DD-RSH-CAM run on h-BN, Ru at the B position finished: zero-phonon line for hole capture in charge state -1 = 4.26 eV, Franck-Condon shift d_FC for capture of a hole by a center of charge -1 = 0.89 eV, mean phonon energy E_ph for capture of a hole by the -1 charge state = 89 meV, classical activation energy for non-radiative capture of a hole by the defect with charge -1 = 3.20 eV, photoluminescence peak energy for radiative recombination of a valence-band hole with the defect in charge state -1 = 3.37 eV, PL FWHM (300 K, hole capture, initial charge -1) = 0.68 eV
transition-state theory with Eckart tunneling on CCSD(T)//ωB97X-D3(BJ) run on homogeneous gas-phase protolytic reaction between MoO₂Cl₂ and N₂H₄ producing MoO₂(NH₂NH)Cl and HCl (remark: the same calculation in ωB97M-V missed its lab check on rates; its basis overbinds saddles with such heavy atoms, so the barrier is probably too low) finished: log10 k_HPL at 100 °C (k in cm³/molecule/s) = -17.8, log10 k_HPL at 200 °C (k in cm³/molecule/s) = -17.2, log10 k_HPL at 300 °C (k in cm³/molecule/s) = -16.8, log10 k_HPL at 400 °C (k in cm³/molecule/s) = -16.5
detailed balance with unit sticking on rev-vdW-DF2 run on (CH₃)₃CNH₂_ads on cobalt (0001) (remark: this method missed its lab check on binding energies) finished: log₁₀ of the desorption rate coefficient in s⁻¹ at 200 °C = 5.8, log₁₀ of the desorption rate coefficient in s⁻¹ at 300 °C = 7.7, log₁₀ of the desorption rate coefficient in s⁻¹ at 400 °C = 9.1
PBE0-D3(BJ)//ωB97X-D3(BJ) run on dissociative ionization of gaseous PHBr into PBr + H⁺ + 2 e⁻ by electron impact (remark: not checked against measurements) finished: E_th (thermochemical, 0 K) = 16.61 eV
DFT-HSE06 run on Sb adsorbed on free-standing single-layer 2H-MoTe₂ (remark: the spin is unsure; such sites, shapes and spins missed their lab check) finished: net spin polarization N_↑ − N_↓ in the 0 charge state = 1 μ_B
DFT-r2SCAN run on amorphous In-Ga-Zn oxide (In:Ga:Zn = 1:1:2), Zn atom (bonded to 4 O; 3.69 Å from the defect) at interstitial H (charge -1; as a hydroxyl; nearest metals Zn at 2.3 Å, Zn at 2.4 Å, In at 2.5 Å, Zn at 2.8 Å and Zn at 3.1 Å) (remark: such values missed their lab check; a learned potential made the glass; metals trap two of the electrons, and in HSE06 such forms are almost never as stable as charge +1) finished: ⁶⁷Zn quadrupole coupling constant (C_Q) = 13.5 MHz, electric field gradient asymmetry parameter = 0.71
r2SCAN on r2SCAN+rVV10 geometries run on Mo(110), with half a layer of O in threefold hollows (2×1), O atom (bonded to Mo, and to 3 Mo of the surface) of intact adsorbed MoO2Cl2, coverage 0.89 per nm² (remark: partly dissociated, with a bond stretched by over 18%) finished: Bader atomic charge q(O) in the electronic ground state = -1.11 e, final-state Bader charge of O, including the core-hole charge = -0.77 e, Bader electron gain ΔN of the adsorbate in response to core ionization (overestimates the transferred charge) = 0.72
rev-vdW-DF2 run on atomic Cl on Si-precovered Ir(111) (16.5 Si/nm²), supercell area of 1.03 nm² (remark: this method missed its lab check on clean surfaces; the layer has a lower arrangement that the search missed; the layer is metastable) finished: E_ads (negative if bound) = -3.80 eV, adsorption energy relative to that on the clean surface (positive = destabilized) = -0.58 eV
r2SCAN+rVV10//rev-vdW-DF2 run on NH₂ adsorbate layer on the Si termination of HfSi(210) (axis convention b < c < a), supercell area of 1.07 nm² (remark: not checked against measurements; the surface itself rearranges; at best metastable in rev-vdW-DF2) finished: adsorbate formation energy averaged over the layer, 13.1 nm⁻², with chemical potentials set by NH₃(g) and H₂(g) = -0.29 eV
r2SCAN + harmonic transition-state theory run on Si₄O₅N₂ on a Si(001) substrate, Si dangling bond (backed by three Si, a model of the Pb1 centre) near the interface, 1.0 Å into the Si from interface 2, total charge 0, reaction: Si-H + HF → Si-F + H2 (remark: one path at one site in one model; only H's modes are counted; no tunnelling; not checked against measurements) finished: KIE (k_H/k_D) of the forward reaction at 125 °C = 3.2, KIE (k_H/k_D) of the forward reaction at 400 °C = 2.2, reverse H/D kinetic isotope effect at 125 °C = 2.2, reverse H/D kinetic isotope effect at 400 °C = 2.0
PBEsol + Landauer transport run on fcc-Ir(111)/rs-TiN(111)/fcc-Ir(111) with an N-terminated, 11-atomic-layer TiN film, stack listed bottom to top, 16:13:16 surface unit cells, maximum strain 0.5%, twist between close-packed rows of successive crystals 14° then 14°, leads aligned (remark: the same calculation in r2SCAN missed its lab check on sharp joins of pure metals; an idealized interface; a lower structure may exist) finished: RA product = 2.39 fΩ m², R̄ = 81.9 %, area-normalized Landauer conductance = 0.3434 ×10¹⁵ S/m²
PBEsol (partly with r2SCAN force constants) + T-matrix and Boltzmann transport run on β-Ga₂O₃ (C2/m), Fe at the Ga position, octahedral Ga site, charge +2, 3 unpaired electrons, no free-carrier scattering, 1e20 defects/cm³, averaged over directions (remark: the same calculation in r2SCAN missed its lab check on dopants that give free carriers; leaves out scattering by the defect's spin or reorientation; the change in the bonds probably reaches beyond the atoms calculated; sensitive to a small gap between the defect's levels) finished: κ_L (300 K, defect mass perturbation only) = 16.9 W/mK
r2SCAN + spin-orbit coupling run on Td-NbIrTe4 (Pmn21), r2SCAN structure, axes a < b < c (remark: without dispersion, so weakly bound layers or chains may lie too far apart; its Fermi surface is small, so slight doping could change this greatly) finished: ballistic conductance per unit area across the (001) plane = 0.0266 ×10¹⁵ S/m², ballistic conductance per unit area across the (100) plane = 0.0602 ×10¹⁵ S/m², ballistic conductance per unit area across the (010) plane = 0.0158 ×10¹⁵ S/m², ballistic conductance per unit area across the (110) plane = 0.0578 ×10¹⁵ S/m², ballistic conductance per unit area across the (101) plane = 0.0590 ×10¹⁵ S/m², ballistic conductance per unit area across the (011) plane = 0.0228 ×10¹⁵ S/m²
optB88-vdW//rev-vdW-DF2 run on H-elimination step cyclo[C(CHCH)CHCHCHCHCH]* → cyclo[C(CHC)CHCHCHCHCH]* + H* on an Ru(0001) slab (remark: not checked against measurements) finished: Δ_rE for separately adsorbed species = -0.21 eV
DFT-r2SCAN run on Al-substituted In₂O₃ (Ia-3, 3.12% of In atoms replaced, dopant density 9.5×10²⁰ cm⁻³), periodic array of neutral dopants, site beside 6 O, at the undoped r2SCAN lattice, a competing form, moved to the site beside 6 O, site symmetry 2 (remark: not checked against measurements) finished: energy relative to the preferred form with site symmetry -3 = 0.22 eV, mean bond distance between the aluminum atom and its first neighbours = 2.007 Å, shortest bond length around Al = 1.943 Å, d_max(Al–NN) = 2.066 Å, Al displacement from the substitutional site = 0.00 Å
PBE0-D3(BJ)/SMD//B3LYP-D4 run on aqueous reaction H2O + Zn(OH)(OZn(OH)(H2O)2)(H2O)2 → Zn(OH)2(H2O)2 + Zn(OH)2(H2O)2, undissociated solutes at 1 mol L⁻¹ in pure water, no explicit solvent molecules (remark: checked against only a few measurements) finished: reaction free energy at 25 °C = 60.0 kJ/mol
HSE06 ΔSCF on r2SCAN geometries run on sinoite (Si₂N₂O), complex of F at the O position and P at the Si position, charge -2, atom: Si with 1 F at 1.59 Å and 3 N at 1.71 to 1.72 Å, 1.6 Å from the defect (remark: such values missed their lab check; the frozen core may make Si's shifts 10 to 20% too large) finished: E_B(Si 2p) − E_B(Si 2p, perfect crystal) = -0.70 eV
DFT-PBEsol run on Zr₅RuSb₃ (P6₃/mcm), at the r2SCAN equilibrium geometry finished: (ρ₀λ)_a, constant mean free path = 26.0 ×10⁻¹⁶ Ω m², (ρ₀λ)_c, constant mean free path = 13.4 ×10⁻¹⁶ Ω m², resistivity scaling figure of merit ρλ (constant-λ approximation, from orientation-averaged σ) = 19.8 ×10⁻¹⁶ Ω m²
r2SCAN+rVV10 run on single O-for-N substitution at an inner site of unsupported monolayer MoSi₂N₄ (remark: a shallow level, mostly set by the cell's size; depends on the cell's size; such values missed their lab check) finished: ε(1+/0) − E_v = 1.48 eV, E_c − ε(1+/0) = 0.42 eV, CTL (+1/0) w.r.t. vacuum = -3.99 eV
r2SCAN+rVV10 run on OH-terminated α-cristobalite SiO₂(101) bearing 4.9 single Si–OH groups per square nanometer, Mo atom (in Cl2H2MoNO; bonded to O, N and 2 Cl, and to O of the surface) of the adsorbed product of the step O-MoOCl3* + NH3 → O-MoOCl2(NH2)* + HCl (earlier: MoOCl4 binds at O-H and loses Cl as HCl), coverage = 0.61/nm2 (remark: the product may have lower forms) finished: r(Mo-O) = 1.65 Å, r(Mo-N) = 1.90 Å, distance from Mo to its nearest bonded Cl neighbour = 2.38 Å, longest Mo–Cl bond length = 2.40 Å, Mo(adsorbate)-O(surface) bond distance = 1.88 Å, z − z(top heavy atom of the adsorbate-free surface) = 1.6 Å
harmonic transition-state theory on RPBE//rev-vdW-DF2 run on decomposition of surface-bound Si₂H₆ to surface-bound SiH₃SiH₂ and H on Rh(111) with 6.0 coadsorbed Cl atoms per nm², supercell area of 1.01 nm² (remark: a bond is so stretched that an adsorbate may be little more than its pieces; an adsorbed state may be short-lived; the saddle has no imaginary mode on a rigid slab; the saddle is mainly another motion than the bond's breaking) finished: 300 °C reverse rate constant per site at unit coverages, log10(k/s⁻¹) = -5.0
one-shot HSE06 on r2SCAN+rVV10 orbitals and geometries run on a free-standing (011) film of 3 cation layers cut from antipolar orthorhombic (Pbca) ZrO2, indexed on a 10.1 × 5.3 × 5.1 Å cell, bare (remark: not checked against measurements) finished: polymorph energy of the bulk from which the slab was cut, measured from the monoclinic (P21/c) bulk = 54.5 meV per cation
DFT-PBEsol run on perovskite compound LaAlO₃, (001) layer biaxially strained by -1%, I4/mcm space group (remark: not checked against measurements) finished: strain-induced energy change ΔE from the zero-stress state = 8.0 meV per formula unit, mean in-plane stress (positive for tension) = -2.8 GPa
B2GP-PLYP-D3(BJ)//ωB97X-D3(BJ) run on electron-induced dipolar dissociation of gaseous Ti(SH)₃ into Ti(SH)₂⁺ and SH⁻ (remark: not checked against measurements) finished: E_th (thermochemical, 0 K) = 8.70 eV
r2SCAN-D4//ωB97X-D3(BJ) run on gaseous Ni(acac)2, name: bis(acetylacetonato)nickel (remark: not checked against measurements; the double hybrid and the other functionals disagree; a ground state's spin is unsure) finished: vertical electron affinity (VEA) = 0.63 eV, AEA = 0.81 eV
rev-vdW-DF2 run on one Hf dopant at a first-layer Ta lattice site of the Ta(110) slab (remark: this method missed its lab check on pure metals) finished: reaction energy ΔE for host + Hf(s) → Hf-substituted host + Ta(s) = -0.26 eV, segregation energy ΔE_seg referenced to a like site 4.6 Å beneath the surface (negative values favour this site) = -0.64 eV
ωB97M-V//PBE0-D3(BJ) run on the gas-phase reaction [Ta(NH2)5]2 → 2 Ta(NH2)5 (remark: not checked against measurements) finished: reaction enthalpy for dissociation at 298 K = 135.4 kJ/mol, ΔG_rxn at 298 K and 1 bar = 68 kJ/mol, ΔG_rxn at 500 K and 1 bar = 21 kJ/mol, ΔG_rxn at 700 K and 1 bar = -25 kJ/mol
DFT-r2SCAN run on amorphous indium-gallium oxide (2:1 In:Ga), O atom (bonded to 2 In and 1 Ga at 1.83 to 2.18 Å), no defects, quench #1 (remark: such values missed their lab check; a learned potential made the glass) finished: oxygen-17 quadrupolar coupling C_Q = 5.80 MHz, electric field gradient asymmetry parameter = 0.15
scalar-relativistic Hartree-Fock run on isolated Ga⁰–Lu⁰ atom pair, ΔE = E_pair − ΣE_atom, lowest electronic state identified (remark: not checked against measurements) finished: two-body interaction energy at 0.8 Å separation = 438.7 eV, two-body interaction energy at 0.9 Å separation = 266.1 eV, two-body interaction energy at 1 Å separation = 168.0 eV, two-body interaction energy at 1.1 Å separation = 108.4 eV, two-body interaction energy at 1.2 Å separation = 71.06 eV, two-body interaction energy at 1.3 Å separation = 47.20 eV
PBEsol ΔSCF on HSE06 geometries run on SiO2 on the polar faces of GaN, O atom (bonded to 3 Si at 1.75 to 1.82 Å; 4.6 Å from the defect's centre; 4.4 Å into the amorphous SiO2 from the interface at the Ga face (0001) of GaN) at an O vacancy (charge +2; 3.6 Å into the amorphous SiO2 from the interface at the Ga face (0001) of GaN) in a stack (remark: atoms' shifts narrowly missed their lab check; one small model of the interface; atoms move off their sites) finished: XPS binding-energy shift of O 1s from the same atom's defect-free value = 2.82 eV, initial-state term of ΔE_B(O 1s) relative to the same atom in the defect-free model = 3.17 eV, final-state contribution to the O 1s core-level shift relative to the same atom without the defect = -0.35 eV
a collision-limit estimate on r2SCAN-D4//PBE0-D3(BJ) run on the gas-phase reaction La(allyl)3 → La(allyl)2 + allyl (remark: not checked against measurements) finished: upper limit of log10 k∞ (k∞ in s⁻¹) at 200 °C = -10.0, upper limit of log10 k∞ (k∞ in s⁻¹) at 300 °C = -4.8, upper limit of log10 k∞ (k∞ in s⁻¹) at 400 °C = -1.2
a collision-limit estimate on CCSD(T)//PBE0-D3(BJ) run on gas-phase reaction InCl2(NCO) → InCl2 + NCO (remark: not checked against measurements) finished: upper limit of log10 k∞ (k∞ in s⁻¹) at 200 °C = -19.5, upper limit of log10 k∞ (k∞ in s⁻¹) at 300 °C = -12.9, upper limit of log10 k∞ (k∞ in s⁻¹) at 400 °C = -8.3